| Formula | Case | Theory | Remark | Result |
|---|---|---|---|---|
| amorphous phase of In-Ga-Zn-O with 1:4:1 cation stoichiometry | O atom (bonded to 3 Ga; 4.00 Å from the defect) at interstitial H (charge +1; as a hydroxyl; nearest metals In at 2.5 Å, In at 2.7 Å, Ga at 3.0 Å, In at 3.2 Å and In at 3.3 Å) | r²SCAN | not checked against measurements; a learned potential made the glass; without the cell's charged background, about 0.2 eV higher per unit of positive charge; with the core hole its sign may differ | initial-state O 1s core-level binding energy shift relative to the O average in the defect-free film 0.10 eV; O 1s binding energy shift without final-state effects, relative to the same atom in the absence of the defect -0.01 eV |
| amorphous phase of In-Ga-Zn-O with 2:2:1 cation stoichiometry | O atom (bonded to 1 In, 2 Ga and 1 Zn at 1.89 to 2.45 Å), pristine structure from quench run 4 | LAK on r²SCAN geometries | such values missed their lab check; a learned potential made the glass | ¹⁷O quadrupole coupling constant (C_Q) 3.57 MHz |